HSE06+D3 gives ZrTiCl4Br4 (P2) (1 + 1 superlattice) (remark: doubtful: two programs disagree under rev-vdW-DF2) a cell length b of 8.020 Å.